crystal  case  theory  remark  result
the gas-phase reaction Ni(dmap)2 + HF → NiF(dmap) + Hdmap  dmap: 1-dimethylamino-2-propoxo  transition-state theory on ωB97M(2)//PBE0-D3(BJ)  not checked against measurements; the saddle lies below the separated products; far from the other functionals; a ground state's spin is unsure; the reactants first form a complex; the products need a change of spin; the barrier from the reactants' complex may be much higher  log10 of the rate per molecule in s⁻¹ under 100 Pa of the co-reactant (200 °C) -0.6; log10 of the rate per molecule in s⁻¹ under 100 Pa of the co-reactant (300 °C) 1.5; log10 of the rate per molecule in s⁻¹ under 100 Pa of the co-reactant (400 °C) 2.0
gas-phase reaction SiH2(NMe2)2 + HF → SiHF(NMe2)2 + H2  -  transition-state theory on r2SCAN-D4//PBE0-D3(BJ)  not checked against measurements; the barrier from the reactants' complex may be much higher  log10 of the rate per molecule in s⁻¹ under 100 Pa of the co-reactant (200 °C) -6.9; log10 of the rate per molecule in s⁻¹ under 100 Pa of the co-reactant (300 °C) -5.4; log10 of the rate per molecule in s⁻¹ under 100 Pa of the co-reactant (400 °C) -4.2
the gas-phase reaction SnCl4 + H2O → SnCl3(OH) + HCl  -  transition-state theory on CCSD(T)//PBE0-D3(BJ)  not checked against measurements; the barrier from the reactants' complex may be much higher  log10 of the rate per molecule in s⁻¹ under 100 Pa of the co-reactant (200 °C) -4.2; log10 of the rate per molecule in s⁻¹ under 100 Pa of the co-reactant (300 °C) -2.9; log10 of the rate per molecule in s⁻¹ under 100 Pa of the co-reactant (400 °C) -1.9
gas-phase reaction VO(OiPr)3 + HF → VOF(OiPr)2 + iPrOH  -  transition-state theory on ωB97M-V//PBE0-D3(BJ)  not checked against measurements; the barrier from the reactants' complex may be much higher  log10 of the rate per molecule in s⁻¹ under 100 Pa of the co-reactant (200 °C) 1.2; log10 of the rate per molecule in s⁻¹ under 100 Pa of the co-reactant (300 °C) 1.5; log10 of the rate per molecule in s⁻¹ under 100 Pa of the co-reactant (400 °C) 1.7
gas-phase reaction In(OiPr)3 + H2O → In(OH)(OiPr)2 + iPrOH  -  transition-state theory on ωB97M(2)//PBE0-D3(BJ)  not checked against measurements; the saddle lies below the separated products; the reactants first form a complex; the barrier from the reactants' complex may be much higher  log10 of the rate per molecule in s⁻¹ under 100 Pa of the co-reactant (300 °C) 6.7; log10 of the rate per molecule in s⁻¹ under 100 Pa of the co-reactant (400 °C) 6.1
gas-phase reaction Sc(NMe2)3 + NH3 → Sc(NH2)(NMe2)2 + HNMe2  -  transition-state theory on CCSD(T)//PBE0-D3(BJ)  not checked against measurements; the saddle lies below the separated products; the reactants first form a complex; the barrier from the reactants' complex may be much higher; at the collision or kT/h limit  log10 of the rate per molecule in s⁻¹ under 100 Pa of the co-reactant (400 °C) 6.9
gas-phase reaction SnCp2 + H2O → SnCp(OH) + CpH  -  transition-state theory on CCSD(T)//PBE0-D3(BJ)  not checked against measurements; the barrier from the reactants' complex may be much higher  log10 of the rate per molecule in s⁻¹ under 100 Pa of the co-reactant (200 °C) -3.6; log10 of the rate per molecule in s⁻¹ under 100 Pa of the co-reactant (300 °C) -2.5; log10 of the rate per molecule in s⁻¹ under 100 Pa of the co-reactant (400 °C) -1.7
the gas-phase reaction Hf(NEtMe)4 + H2S → Hf(NEtMe)3(SH) + HNEtMe  -  transition-state theory on ωB97M(2)//PBE0-D3(BJ)  not checked against measurements; the barrier from the reactants' complex may be much higher  log10 of the rate per molecule in s⁻¹ under 100 Pa of the co-reactant (200 °C) 0.9; log10 of the rate per molecule in s⁻¹ under 100 Pa of the co-reactant (300 °C) 1.0; log10 of the rate per molecule in s⁻¹ under 100 Pa of the co-reactant (400 °C) 1.1
the gas-phase reaction Ti(NEtMe)4 + NH3 → Ti(NH2)(NEtMe)3 + HNEtMe  -  transition-state theory on PBE0-D3(BJ)  not checked against measurements; the barrier from the reactants' complex may be much higher  log10 of the rate per molecule in s⁻¹ under 100 Pa of the co-reactant (200 °C) -4.4; log10 of the rate per molecule in s⁻¹ under 100 Pa of the co-reactant (300 °C) -3.4; log10 of the rate per molecule in s⁻¹ under 100 Pa of the co-reactant (400 °C) -2.7
gas-phase reaction Co(MeCp)(C2H4)2 + H2 → CoH(C2H4)2 + MeCpH  -  transition-state theory on ωB97M(2)//PBE0-D3(BJ)  not checked against measurements; the saddle lies below the separated products; far from the other functionals; a ground state's spin is unsure; the products need a change of spin; a lower saddle may have been missed; oxidative addition wasn't searched  log10 of the rate per molecule in s⁻¹ under 100 Pa of the co-reactant (200 °C) -27.7; log10 of the rate per molecule in s⁻¹ under 100 Pa of the co-reactant (300 °C) -22.0; log10 of the rate per molecule in s⁻¹ under 100 Pa of the co-reactant (400 °C) -17.9
gas-phase reaction Sc(OtBu)3 + H2O → Sc(OH)(OtBu)2 + tBuOH  -  transition-state theory on PBE0-D3(BJ)  not checked against measurements; the saddle lies below the separated products; the reactants first form a complex; the barrier from the reactants' complex may be much higher  log10 of the rate per molecule in s⁻¹ under 100 Pa of the co-reactant (200 °C) 6.7; log10 of the rate per molecule in s⁻¹ under 100 Pa of the co-reactant (400 °C) 6.5
gas-phase reaction CrO2Cl2 + H2O → CrO2Cl(OH) + HCl  -  transition-state theory on CCSD(T)//PBE0-D3(BJ)  not checked against measurements; the program warned about an electronic state; the barrier from the reactants' complex may be much higher  log10 of the rate per molecule in s⁻¹ under 100 Pa of the co-reactant (200 °C) -5.9; log10 of the rate per molecule in s⁻¹ under 100 Pa of the co-reactant (300 °C) -4.3; log10 of the rate per molecule in s⁻¹ under 100 Pa of the co-reactant (400 °C) -3.3